DFT results

Within r²SCAN+D3(BJ), O substituting for P (site 2 of 4) in B2Al3P4As in R3m (1 in 16) (remark: doubtful) is found to have a substitution energy of -2.42 eV. trigonal Mg₃ZnGe₂O₈ in P3̄m1, #164 was studied in GGA-PBEsol, where its bulk modulus equals 121 GPa. The point defect Va_{N}⁰ (site 2 of 6) in trigonal In₃GaAl₂N₆ in P3m1, #156 (36-atom cell) was studied in GGA-PBEsol, where its mean outward shift of the defect site's first shell of neighbours equals 0.082 Å and its largest shift of a host atom equals 0.345 Å. The (112̄0) facet of rhombohedral In₂Ga₂AlAs₅ in R3m, #160 (6.3 Å film) was studied in DFT-LDA, where its calculated band gap equals 0.45 eV.